Simulation summary

Zr$_5$Ga$_3$ (space group No. 193) by LDA → D(E) averaged from about 0.4 eV below to about 0.4 eV above E$_F$ 1.017 states/eV per atom
NaRuBi$_2$O$_6$ (space group No. 146), neutral $\mathrm{Ru_{Bi}}$ (site 1 of 2), 30-atom supercell by HSE → D(E) averaged from about 0.4 eV below to about 0.4 eV above E$_F$ 0.295 states/eV per atom